When the point defect Au_C in cubic diamond (C) (charge -2, spin 1/2, about Cs symmetry, nucleus: C with 4 C at 1.52 to 1.55 Å, 2.32 Å from the atom with the most spin) is calculated with DFT-HSE06, the principal ¹³C hyperfine coupling constant of smallest magnitude is 26.2 MHz, the principal ¹³C hyperfine coupling constant of intermediate magnitude is 26.4 MHz, the ¹³C hyperfine tensor eigenvalue with the largest absolute value is 34.2 MHz and the core polarisation term of the ¹³C isotropic HFCC is -2.22 MHz.